First-principles data

crystal; space group; system; theory; remark; result; experiment
V5Sn; Cmmm; (100) surface, film 4.3 angstroms in thickness; PBEsol; -; density of states within about 0.2 eV of the Fermi level 1.185 states/eV per atom; -
Fe2NiTe2; Ibam; atomically thin sheet, 1L; HSE06+D3(BJ); -; "density of states within about 0.2 eV of the Fermi level 0.245 states/eV per atom; spin polarisation near the Fermi level 4.51 %; largest spin moment on one atom 3.370 μB"; -
Au3Sn2Ge2; C2/m; (110) surface, film 11.3 angstroms in thickness; r2SCAN; -; density of states within about 0.2 eV of the Fermi level 0.339 states/eV per atom; -
Fe2Al; I4/mmm; (110) surface, 10.1 Å film; r2SCAN; -; "density of states within about 0.2 eV of the Fermi level 0.589 states/eV per atom; spin polarisation near the Fermi level -31.19 %; largest spin moment on one atom 2.795 μB"; -
MgY2Sc; P4mm; (110) surface, film 14.9 angstroms in thickness; HISS; -; density of states within about 0.2 eV of the Fermi level 0.996 states/eV per atom; -
WZnAl2; I-4m2; (100) surface, film 7.4 angstroms in thickness; SCAN+rVV10; -; density of states within about 0.2 eV of the Fermi level 0.396 states/eV per atom; -
La5AgIn4; P4/mmm; (110) surface, film 10.4 angstroms in thickness; r2SCAN; -; density of states within about 0.2 eV of the Fermi level 0.861 states/eV per atom; -
CoPd3; P4/mmm; -; HSE12s; -; "density of states within about 0.2 eV of the Fermi level 0.294 states/eV per atom; spin polarisation near the Fermi level -17.99 %; largest spin moment on one atom 2.615 μB"; CoPd3 (phase not stated): ordered moment 2 μB (for Co, neutron diffraction)
Ta3Mo; P21/m; (010) surface, 9.2 Å film; rev-vdW-DF2; -; density of states within about 0.2 eV of the Fermi level 0.935 states/eV per atom; -
MgTaPt2; P4/mmm; (110) surface, film 6.1 angstroms in thickness; r2SCAN+SOC; doubtful; density of states within about 0.2 eV of the Fermi level 0.518 states/eV per atom; -
CoPt2Ni2Si4; P3m1; (11-20) surface, film 3.9 angstroms in thickness; LDA; -; density of states within about 0.2 eV of the Fermi level 0.780 states/eV per atom; -
Au3Ag3In2; P3m1; (11-20) surface, film 7.4 angstroms in thickness; HISS; -; density of states within about 0.2 eV of the Fermi level 0.244 states/eV per atom; -
PdTl2; I4/mcm; (101) surface, film 6.5 angstroms in thickness; HSEsol+SOC; -; density of states within about 0.2 eV of the Fermi level 0.390 states/eV per atom; -
LiYCu2P2; -; film with its surfaces parallel to the (10-10) planes, thickness ~14 Å, Au replacing the outermost Cu atoms; r2SCAN; -; density of states within about 0.2 eV of the Fermi level 0.147 states/eV per atom; -
PtZn3; -; film with its surfaces parallel to the (100) planes, ca. 8 Å thick; HISS; doubtful; density of states within about 0.2 eV of the Fermi level 0.191 states/eV per atom; -
Y3Ge2Si2; C2/m; (001) surface, film 20.0 angstroms in thickness; vdW-DF3-opt1; -; density of states within about 0.2 eV of the Fermi level 0.478 states/eV per atom; -